ScBi$_{2}$O$_{4}$Br (P4/mmm, no. 123) by LAK → hole effective mass (harmonic mean over directions) 0.844 m0
ordered Sc$_{3}$Si$_{0.5}$Ge$_{0.5}$C (Fm$\bar{3}$m, no. 225), (001) in-plane biaxial strain of +0.8% by PBEsol (remark: without LO-TO splitting) → highest Γ-point phonon frequency 592 1/cm
CuAu-ordered Ga$_{0.5}$Al$_{0.5}$As (P$\bar{4}$m2, no. 115) by r2SCAN → cell parameter a 4.013 angstrom, c-axis lattice parameter 5.667 angstrom, ρ$_{calc}$ 4.486 g/cm^3, mean nearest-neighbour distance 2.455 angstrom, shortest distance between gallium and a neighbouring atom 2.459 angstrom
Cs$_{2}$S$_{2}$O$_{5}$ (P1, no. 1) by WC (remark: doubtful: it includes the strain energy of another functional's geometry) → formation energy -1.61 eV per atom; vs observed: Cs2S2O5 (phase not stated): formation enthalpy = -1521 kJ/mol (298 K)
Mg$_{3}$Sc$_{6}$HfTi$_{2}$ (Cmmm, no. 65) by r2SCAN → formation energy 0.00 eV per atom
Ba$_{4}$PtP (P2/m, no. 10), (010) in-plane biaxial strain of +1% by rMGGAC → electronic DOS in a window of about ±0.2 eV centered on the Fermi energy 0.605 states/eV per atom
ordered Al$_{0.5}$Ga$_{0.5}$SbO$_{4}$ (P2, no. 3), (001) in-plane biaxial strain of -0.5% by r2SCAN → cell parameter a 4.479 angstrom, b 5.478 angstrom, c-axis lattice parameter 4.995 angstrom, ρ$_{calc}$ 6.344 g/cm^3, mean nearest-neighbour distance 1.928 angstrom, shortest O–neighbor distance in the first coordination shell 1.897 angstrom
Ca2Pd4SiGeAs2 (Amm2) by HSE06 → calculated energy band gap 0.00 eV